At the GW (G0W0 from r²SCAN) level, KAlMo$_{2}$O$_{8}$ [P-3m1] shows a calculated least direct gap of 6.80 eV, a quasiparticle weight at valence top of 0.76, a quasiparticle weight at conduction bottom of 0.80, a calculated band gap with spin-orbit coupling of 6.80 eV and a calculated least direct gap with spin-orbit coupling of 6.80 eV.
According to r²SCAN, Re$_{2}$C [P6$_{3}$/mmc] has an interband ε2 (0.5 eV) of 3.1, an interband ε2 (0.75 eV) of 4.8, an interband ε2 (1 eV) of 7.0, an interband ε2 (1.25 eV) of 9.5, an interband ε2 (1.5 eV) of 16 and an interband ε2 (2 eV) of 15.
At the r²SCAN level, NaClF$_{6}$ [C2/m] shows a hole mass (along b) of 7.5 m_e, a hole mass (at 3° from a) of 22 m_e and a hole mass (at 3° from the normal to the ab plane) of 37 m_e.
According to r²SCAN, ScRh2IrB [P4/mmm] has a formation energy of -0.78 eV per atom.
According to r²SCAN, Ta$_{2}$FeB$_{2}$ [Cmmm] has an interband ε2 (3 eV) of 16 and an interband ε2 (5 eV) of 12.
According to HSE, C$_{6}$H$_{12}$N$_{2}$NiO$_{6}$ [P2$_{1}$] has a sizes of the largest moments within atomic spheres (Ni) of 1.67 μB.
According to r²SCAN, Sc$_{2}$GaBi [Cmcm] has a plasma frequency of 2.30 eV, a rms Fermi velocity of 3.34 ×10⁵ m/s, a resistivity times mean free path of 33.9 ×10⁻¹⁶ Ω m², a lowest plasma frequency of 1.55 eV, a highest plasma frequency of 2.64 eV and a resistivity times mean free path along best axis of 26.8 ×10⁻¹⁶ Ω m².
According to r²SCAN, VCrB$_{3}$ [Cmcm] has a log moment slope with log volume of 6.24 and a hydrostatic bulk modulus of 255 GPa.
According to r²SCAN+SOC, CaMnRhSi2 [I-4m2] has a magnetic anisotropy constant of 1.02 MJ/m³, a magnetic anisotropy energy of 0.53 meV per magnetic atom, a magnetic anisotropy field of 6.7 T, a magnetic hardness parameter of 2.94, a bound on the energy product of 30 kJ/m³ and a spin magnetisation of 0.39 T.
According to r²SCAN, ScHfGe$_{4}$ [Amm2] has a mean Bader basin volume (Sc) of 11.1 Å³, a mean Bader basin volume (Hf) of 14.4 Å³ and a mean Bader basin volume (Ge) of 20.7 Å³.
At the r²SCAN level, Ta$_{5}$CrMn$_{4}$ [P4/mmm] shows a site moments (Cr) of 1.00 μB.
According to r²SCAN, Na$_{2}$MgSn [P6$_{3}$/mmc] has an electron effective mass of 0.26 electron masses.